Calculated properties

Task: estimate the HSE06 result for a native B interstitial (Bᵢ) in c-BN (net spin 0 μB at charge +1 and 1 μB at charge 0, in a metastable form at charge +1).
Answer: charge-state transition level (0/+1) referenced to the VBM 2.76 eV and charge-state transition level (0/+1) under the CBM 3.03 eV

Q: What does LDA on r²SCAN+rVV10 geometries give for the short-circuited CoSi₂/o-Hf₀.₅Zr₀.₅O₂/CoSi₂ heterostructure (polar Pca2_1 phase, Si-terminated electrodes, all layers (001)-oriented) (8 cation planes thick, ordered alloy, fluorite-type CoSi2 strained to fit the film, abrupt single-domain model, polarization counted from cubic fluorite, with 1/2 O removed and 1/2 F added for each outermost cation at its top interface, polarized away from the top interface) (remark: not checked against measurements; the electrode is strained by up to 5.1%)?
A: The electron barrier shift ΔΦ_e at the upper interface (nonstoichiometric minus stoichiometric) is -0.32 eV.

Task: estimate the r²SCAN+rVV10 result for the band of the rock of CH3 bonded to C (mixed with the rock of CH3 bonded to N; the higher in wavenumber of 2 such; 2 modes per cell) at the reacting site before the step N-Hf(NH2)(NEtMe)2* + NH3 → N-Hf(NH2)2(NEtMe)* + HNEtMe (earlier: Hf(NEtMe)4 binds at N-H and loses NEtMe as HNEtMe, then NH3 replaces the grafted group's NEtMe with NH2, releasing HNEtMe) on β-Si₃N₄(0001) (NH₂: 6.0 nm⁻², NH: 6.0 nm⁻²) (1.5 nm² cell).
Answer: contribution of the assigned motion to the band 40 %

Q: What does rev-vdW-DF2//r²SCAN+rVV10 give for the reaction Ga* + 3 F* + 2 NH3(g) → Ga vacancy + GaF(NH2)2(g) + 2 HF(g) at a top Ga atom (originally bonded to 5 F) on GaF₃(011̄2) at its fivefold site (2.01 nm² cell) (remark: r2SCAN+rVV10 missed its lab check on which materials etch)?
A: The ΔE_overall per atom removed is 4.42 eV.

Task: estimate the rev-vdW-DF2 result for the elementary step HCOOH* → COOH* + H* on CH₂CHCH₂-covered Mo(321) with 2.7 preadsorbed CH₂CHCH₂ per nm² (1.11 nm² cell) (remark: this method missed its lab check on clean surfaces' barriers; the barrier may be too high, as the path starts above the reactants' lowest state; any barrier to entering the layer is left out).
Answer: transition-state energy referenced to the vapor-phase reactant -1.04 eV

Task: estimate the HSE06 result for the W-Al pair (W(Hf)–Al(Hf)) in monoclinic HfO₂ (charge -1, spin 1, about C1 symmetry, nucleus: O with 2 Hf at 2.04 to 2.11 Å and 1 W at 2.08 Å, 2.08 Å from the atom with the most spin).
Answer: ¹⁷O A-tensor eigenvalue of smallest magnitude 2.83 MHz, principal component of A(¹⁷O) with the second-largest magnitude -3.97 MHz, largest-magnitude principal value of the ¹⁷O hyperfine tensor 7.04 MHz and core-polarization contribution to the ¹⁷O isotropic hyperfine coupling constant 2.28 MHz

Q: What does r²SCAN on HSE06 geometries give for Nb on Al's site in α-Al2O3 (R-3c) (charge +1, spin 1/2, about C1 symmetry, nucleus: Al with 6 O at 1.85 to 1.98 Å, 3.59 Å from the atom with the most spin)?
A: The aluminum-27 nuclear quadrupole coupling eQV_zz/h is 1.67 MHz and the ∫(ρ↑ − ρ↓) dV over the atom's Voronoi cell is 0.004 electrons.

Q: What does detailed balance with unit sticking on optB88-vdW//rev-vdW-DF2 give for Al(N(CH3)2)2(dmap) adsorbed on Al-terminated Ni2Al3(10-11) (dmap: 1-dimethylamino-2-propoxide) (remark: the same calculation in rev-vdW-DF2 missed its lab check on binding energies)?
A: The log10 k_des(200 °C) in s⁻¹ is -12.4, the log10 k_des(300 °C) in s⁻¹ is -6.7 and the log10 k_des(400 °C) in s⁻¹ is -2.7.

Q: What does LC-ωPBE-D3(BJ)/SMD//B3LYP-D4 with no outer waters give for the aqueous-phase complexation reaction Hf(OH)₄(H₂O)₂ + C₆H₆O₃ ⇌ Hf(C₆H₅O₃)(OH)₃(H₂O) + 2 H₂O (ligand, in any protonation state: maltolate) (remark: not checked against measurements, and ωB97M-V/SMD's mean absolute error on binding constants is 9.3 log units)?
A: The decimal logarithm of the equilibrium constant K at 25 °C is 9.1.

Task: estimate the B3LYP-D4/C-PCM result for third intermediate, HF₂⁻(aq) cleavage of V-O in VO(OH)₂-OVO(OH)₂ (cluster model of V₂O₅) (3 further explicit waters, etchant at 1 mol/L, a path on which the metal first binds the new group; at this point: with the bond whole and a new group other than water on the metal).
Answer: vanadium–oxygen separation along the bond to the leaving group 2.249 Å

Task: estimate the optB88-vdW//rev-vdW-DF2 result for BH₃(ads) → BH₂(ads) + H(ads) on Rh(211) with 1.7 nm⁻² of preadsorbed hexafluoroacetylacetonate (1.78 nm² cell, hfac: hexafluoroacetylacetonate) (remark: not checked against measurements; the layer has a lower arrangement that the search missed; the search may have missed a lower arrangement of the layer).
Answer: reaction energy with each species adsorbed separately -0.27 eV

Task: estimate the r²SCAN+rVV10//rev-vdW-DF2 result for the step in which adsorbed SiH₄ and adsorbed F react to give adsorbed SiH₃ and adsorbed HF on Si/Ti-terminated Ti₅Si₃(0001) (remark: not checked against measurements; run without spin, with rev-vdW-DF2's change with spin added; the program warned about an electronic state).
Answer: reaction energy with each species adsorbed separately 2.52 eV

Q: What does r²SCAN+rVV10 give for the band of the rock of CH3 bonded to N (mixed with the antisymmetric N-C stretch of CH3 bonded to N; the 3rd highest in wavenumber of 3 such; 2 modes per cell) at the reacting site before the step SiMe3* → SiMe2* + Me* (earlier: SiMe3(NMe2) dissociates at its bond to NMe2) on clean Ru(0001) (1.0 nm² cell) (remark: such values missed their lab check in r2SCAN+rVV10)?
A: The harmonic band position averaged over modes with intensities as weights is 1053 cm-1 and the harmonic wavenumber after deuteration (H → D) is 816 cm-1.

Q: What does PBEsol ΔSCF on r²SCAN+rVV10 geometries give for an O atom (in Cl2MoO; bonded to Mo, and to Ir of the surface) of the adsorbed product of the step MoO2Cl2 → MoOCl2* + O* on clean Ir(111) (coverage 0.98 per nm²) (remark: its lab check passed, but had no case like this; the product may have lower forms)?
A: The O 1s core-level binding energy relative to E_F (calibrated against one experimental peak) is 530.53 eV.

Q: What does r²SCAN+rVV10 give for a Pca2_1 ZrO₂ (001) slab in vacuum (2 cation layers) (polar axis c, with 2 H2O taken up on each face per 27 Å² cell) (remark: the same calculation in HSE06 missed its lab check; it may have no barrier to the lower form; sensitive to the arrangement of H; only metastable; the k-mesh can miss a band edge)?
A: The ionization energy from the bulk VBM at the positive polar surface is 5.74 eV and the ionization energy (IE) from the bulk VBM at the face with negative polarization charge is 6.00 eV.

Q: What does HSE06 give for monoclinic (P21/c) HfO2 with Y on 3.12% of the cation sites and H on 1.56% of the anion sites (stress-free, one quasi-random Hf31YO63H cell) (remark: not checked against measurements)?
A: The smallest of the three pseudocubic lattice parameters is 5.137 Å, the intermediate pseudocubic lattice constant is 5.177 Å and the max(a_pc, b_pc, c_pc) is 5.309 Å.

Q: What does transition-state theory with Eckart tunneling on r²SCAN-D4//ωB97X-D3(BJ) give for the gas-phase conversion of SiH(CH₃)₂(NH₂) to SiH(CH₃)(NH₂)₂ via protonolysis by NH₃ with release of CH₄ (remark: the same calculation in ωB97M-V missed its lab check on rates)?
A: The log10(k_∞/cm³ molecule⁻¹ s⁻¹) at 100 °C is -37.6, the log10(k_∞/cm³ molecule⁻¹ s⁻¹) at 200 °C is -32.6, the log10(k_∞/cm³ molecule⁻¹ s⁻¹) at 300 °C is -29.3 and the log10(k_∞/cm³ molecule⁻¹ s⁻¹) at 400 °C is -27.0.

Q: What does r²SCAN+rVV10 give for the reaction PH3(g) → PH2* + H* (dissociative adsorption) at the two atoms of one dimer (bare C and bare C) on otherwise H-covered 2×1 surface of diamond(001) (1.01 nm² cell) (remark: not checked against measurements)?
A: The E_ads of the unreacted molecule (negative = bound) is -0.23 eV and the E(product) − E(separated reactants) is -3.21 eV.

Q: What does r²SCAN (VASP) give for Cu interstitial at the (111) coherent twin boundary in BAs (F4̄3m) (a rotation twin, charge +1, relative to its lowest site in the bulk on the polar fault's lower-energy side) (remark: not checked against measurements; uncertain by about 0.005 eV from the potential step across the fault)?
A: The E_site (8.0 Å from the fault midplane toward the cation face, neighbors: 4 B) is 0.030 eV and the site energy E_site for a position adjacent to 4 As and 6 B, offset 8.0 Å from the middle of the fault toward the anion-polar face is 1.139 eV.

Task: estimate the harmonic transition-state theory on optB88-vdW//rev-vdW-DF2 result for the reaction (EtCp)* → CH3CH2CCHCHCHCH* on Co/Si-terminated CoSi2(110) (remark: the same calculation in rev-vdW-DF2 missed its lab check on barriers).
Answer: log10 of the forward rate constant in s⁻¹ at 200 °C 3.1, log10 of the forward rate constant in s⁻¹ at 300 °C 4.7, log10 of the forward rate constant in s⁻¹ at 400 °C 5.9 and log₁₀ of the backward rate constant k_b (s⁻¹) at 300 °C 6.4

Task: estimate the r²SCAN ΔSCF on r²SCAN+rVV10 geometries result for a surface O atom (bonded to 2 La, and to Hf of the adsorbate; accepting an H bond from O; 0.1 Å above the adsorbate-free surface's top heavy atom) beside the adsorbed product of the step O-H* + O-Hf(C5H5)(NMe2)2* → (O)2Hf(C5H5)(NMe2)* + HNMe2 (earlier: HfCp(NMe2)3 binds at O-H and loses NMe2 as HNMe2) on hydroxyl-covered hexagonal La₂O₃(0001) bearing 10.0 OH groups per square nanometer (coverage 0.83 per nm²) (remark: its lab check passed, but had no case like this; one of several forms of this termination; the surface is metastable, as it has a lower form; the product may have lower forms; a little less sure, as it converged slowly).
Answer: E_B(O 1s) (adsorbate-free surface E_vac = 0, calibrated to one experimental line) 533.10 eV

Task: estimate the DD-PBE0 on HSE06 geometries result for the Li-Be pair (Li(Al)–Be(Al)) in wurtzite AlN (charge -1, spin 1, about C1 symmetry).
Answer: total spin-up minus spin-down population of the Al atoms 0.01 electrons, total spin-up minus spin-down population of the Be atoms -0.01 electrons, total spin-up minus spin-down population of the Li atoms 0.07 electrons and total spin-up minus spin-down population of the N atoms 1.92 electrons

Q: What does HSE06 at r²SCAN's lattice give for the O-Zr pair (Oᵢ–Zr(Y)) in bixbyite Y₂O₃ (charge +1, C1 symmetry)?
A: The length of the defect's O-O bond is 1.445 Å.

Task: estimate the HSE06 on r²SCAN geometries result for an H atom (of a hydroxyl; nearest O at 0.968 and 2.08 Å; its O has Ga at 1.86 Å (which has 4 O), Ga at 1.97 Å (5 O)) at interstitial H (charge -1; as a hydroxyl; nearest metals Ga at 2.4 Å, Ga at 2.4 Å, Ga at 2.9 Å, Ga at 3.3 Å and Ga at 3.4 Å) in Ga₂O₃ in the amorphous phase (remark: such values missed their lab check, which had only other elements; a learned potential made the glass; metals trap two of the electrons; includes a lasting rearrangement of the glass).
Answer: electric quadrupole coupling constant C_Q of the ²H nucleus 0.288 MHz and electric field gradient asymmetry parameter 0.07

Task: estimate the HSE06 result for a Si dangling bond (backed by two Si and one Ge) with added H near the interface of SiO2 on Si0.5Ge0.5(001) strained to Si (0.8 Å into the Si0.5Ge0.5 from interface 2) (remark: one site in one model).
Answer: net spin magnetic moment in charge state 0 0.00 μ_B

Task: estimate the r²SCAN ΔSCF result for the O atom (of those within 4 Å) whose 1s level changes most at an O vacancy (charge 0) in amorphous indium gallium oxide with an atomic In:Ga ratio of 3:1 (remark: not checked against measurements; a learned potential made the glass; some sites may ionize in a larger cell; some sites aren't minima in HSE06; some sites include a lasting rearrangement of the glass).
Answer: O 1s XPS binding-energy shift from the element's mean in the defect-free film (28-site average) 0.01 eV, O 1s core-level binding energy shift relative to the O average in the defect-free film (minimum over 28 sites) -1.50 eV, O 1s binding energy minus its mean over O atoms in the defect-free film, highest of 28 sites 0.62 eV, O 1s ΔBE spread (1σ over 28 sites) 0.39 eV, O 1s core-level shift (CLS) from the mean O 1s binding energy of the defect-free film, averaged over the 10 sites with 2 In and 1 Ga nearest neighbours -0.02 eV and O 1s core-level shift (CLS) from the mean O 1s binding energy of the defect-free film, averaged over the 3 sites with 2 In and 2 Ga nearest neighbours 0.17 eV

Task: estimate the r²SCAN-D4//ωB97X-D3(BJ) result for gaseous LaOBr (name: bromooxolanthanum) (remark: not checked against measurements; this method's vertical and adiabatic electronic energies are in an impossible order, so at least one is poor).
Answer: IP_vert 8.70 eV and adiabatic ionization potential 8.85 eV

Q: What does r²SCAN+rVV10//rev-vdW-DF2 give for the SiCl₄* → SiCl₃* + Cl* step on a CoSi(100) slab with Co/Si termination and 3.2 Me-amd per nm² already adsorbed (1.56 nm² cell, Me-amd: N,N'-dimethylacetamidinate) (remark: the same calculation in rev-vdW-DF2 missed its lab check on clean surfaces' barriers; the layer has a lower arrangement that the search missed; the barrier may be too low, as DFT didn't follow the whole path; a lower path may have been missed; the slab's lower magnetic state isn't used)?
A: The E_TS − E_IS, with the adsorbed reactant as initial state is 0.55 eV.

Task: estimate the ωB97M-V/C-PCM//B3LYP-D4 result for the aqueous oxidation of the Si-H bond of Si(SiH3)(OH)2-H (a cluster model of silicon) by H2SO5 (3 further explicit waters, etchant at 1 mol/L, its parts already together, an alternative to the lowest path found, one-step oxidation) (remark: this method missed its lab check; probably too high, as this functional overestimates saddles with a long O-O bond).
Answer: Δ‡G at 25 °C (greatest increase from the reactants or any preceding local minimum) 129.9 kJ/mol

Task: estimate the RPBE-D3//r²SCAN+rVV10 result for pyridine adsorbed on Si(111), with one F on each top Si atom (coverage 0.87 per nm², intact) (remark: not checked against measurements; an idealized termination).
Answer: adsorption energy (negative if bound) -0.13 eV

Task: estimate the r²SCAN+rVV10 result for the band of the umbrella of CH3 bonded to Si (the lower in wavenumber of 2 such; one mode per cell) at the reacting site after the step O-H* + HfCl4 → O-HfCl3* + HCl on α-cristobalite SiO₂(101) with a trimethylsiloxy grafting density of 2.4 nm⁻² and 2.4 OH groups per nm² (1.6 nm² cell) (remark: such values missed their lab check in r2SCAN+rVV10; one of several forms of this termination; the product may have lower forms).
Answer: harmonic vibrational frequency 1221 cm-1 and harmonic wavenumber after deuteration (H → D) 968 cm-1

Q: What does HISS give for interstitial O in amorphous In-Zn-O with an In/Zn atomic ratio of 2/1 (at a site where it rests at charge 0 as a peroxide ion, with O bonded to In at 2.26 Å, In at 2.31 Å, In at 2.34 Å, and O bonded to In at 2.22 Å, In at 2.33 Å, Zn at 2.47 Å, Fermi level at the conduction band minimum, against ½O2) (remark: a learned potential made the glass; not checked against measurements, and a related check on crystals missed; one site in one model; includes a lasting rearrangement of the glass)?
A: The defect formation energy, q = -2 is -1.72 eV.